Sc2TiSnN (P4/mmm, no. 123) by PET-OMat-S (machine-learned potential) (remark: without LO-TO splitting) -> highest optical phonon frequency at Γ 508 cm^-1
Zr2PdN (R3m) by GGA-PBEsol (remark: without LO-TO splitting) -> highest optical phonon frequency at Γ 525 cm^-1